[r²SCAN] Na2Mg3F8 in C2/m: formation energy per atom = -3.55 eV/atom